{"compound": "ordered Sr0.5Ca0.5RuO3", "space_group": "P4/mmm", "method": "revPBE", "spin polarisation in the vicinity of the Fermi level [%]": 2.94}
{"compound": "FeBr2 (iron(II) bromide)", "system": "two-dimensional structure", "method": "optB88-vdW", "spin polarisation in the vicinity of the Fermi level [%]": -100, "highest spin moment of any atom [Bohr magnetons]": 3.461}
{"compound": "WCrN2", "space_group": "P3m1", "system": "on the lattice of WMoN2", "method": "DFT (LDA)", "spin polarisation in the vicinity of the Fermi level [%]": -4.31, "highest spin moment of any atom [Bohr magnetons]": 1.581}
{"compound": "Fe2CoMn", "space_group": "P4/mmm", "method": "DFT-PBEsol", "remark": "doubtful", "spin polarisation in the vicinity of the Fermi level [%]": -2.78}